Calculated properties

Compound & System & Functional & Remark & Result \\
\hline
Ir (fcc) sigma-3 (112)[1$\bar{1}$0] symmetric tilt grain boundary containing C & one solute atom per 0.72 nm² & r²SCAN & this method missed its lab check & segregation energy from an interstitial site in bulk Ir (negative if bound) (most stable site) -1.06 eV \\
C at the Ir/TiN coincidence phase boundary with (111) planes facing each other and Ti-terminated TiN & most stable interstitial site, one solute atom per 1.02 nm², matched at 16:13 surface cells, rotated by 13.9°, TiN strained by 0.8% and 0.8% & r²SCAN & not checked against measurements; an idealized interface, with no sites tried inside the TiN & segregation energy from an interstitial site in bulk Ir (negative if bound) -2.23 eV \\
C segregant at the N-terminated Ir(111)/WC-type TaN(0001) coincidence interface & substituting on the most open Ir site, one solute atom per 1.02 nm², matched at 16:13 surface cells, rotated by 13.9°, TaN strained by 2.7% and 2.7% & r²SCAN & not checked against measurements; an idealized interface, with no sites tried inside the TaN; the solute relaxes over 1 Å off that site & segregation energy from an interstitial site in bulk Ir (negative if bound) -1.06 eV \\
C at the coherent interface of Ir(111) with Ru(0001) & most stable interstitial site, one solute atom per 0.77 nm², matched at 1:1 surface cells, rotated by 0°, Ru strained by 0.5% and 0.5% & r²SCAN & not checked against measurements; an idealized interface, with no sites tried inside the Ru & segregation energy from an interstitial site in bulk Ir (negative if bound) -0.50 eV \\
C at the Ir(111)/bcc Ta(110) coincidence interface & one solute atom per 0.77 nm², matched at 6:5 surface cells, rotated by 19.5°, Ta strained by 0.8% and -1.3% & RPBE & not checked against measurements; an idealized interface, with no sites tried inside the Ta & segregation energy from an interstitial site in bulk Ir (negative if bound) (most stable site) -2.38 eV \\
H segregant at the coincidence interface between Ir(111) and β-Si$_{3}$N$_{4}$(0001) & most stable interstitial site, one solute atom per 1.60 nm², matched at 25:3 surface cells, rotated by 30°, Si3N4 strained by 3.2% and 3.2% & r²SCAN & not checked against measurements; an idealized interface, with no sites tried inside the Si3N4 & segregation energy from an interstitial site in bulk Ir (negative if bound) -1.48 eV \\
B at the Ir(111)/Ti(0001) coincidence interface & most stable interstitial site, one solute atom per 1.02 nm², matched at 16:13 surface cells, rotated by 13.9°, Ti strained by 2.7% and 2.7% & r²SCAN & not checked against measurements; an idealized interface, with no sites tried inside the Ti; the interface's composition is only metastable & segregation energy from an interstitial site in bulk Ir (negative if bound) -1.40 eV \\
C at the coincidence interface of Ir(111) with O-terminated α-quartz SiO2(0001) & one solute atom per 0.83 nm², matched at 13:4 surface cells, rotated by 13.9°, SiO2 strained by -0.4% and -0.4% & RPBE & not checked against measurements; an idealized interface, with no sites tried inside the SiO2; the partner has distorted; a lower, rearranged form isn't counted & segregation energy from an interstitial site in bulk Ir (negative if bound) (most stable site) -2.19 eV \\